With TASK, we obtain for V_Si near the interface of SiO2 on the polar faces of 4H-SiC (depth 5.8 Å in 4H-SiC from interface 1, Si-face (0001) 4H-SiC/SiO2, 4-fold C-coordinated site) (remark: one site in one model; the defect moves or rebonds away from this site; the same calculation in HSE06 missed its lab check) an E(+2/+1) − E_V in terms of the 4H-SiC valence band edge of 1.12 eV, an E(+1/0) − E_V in terms of the 4H-SiC valence band edge of 1.80 eV and an E(0/-2) − E_V in terms of the 4H-SiC valence band edge of 1.73 eV.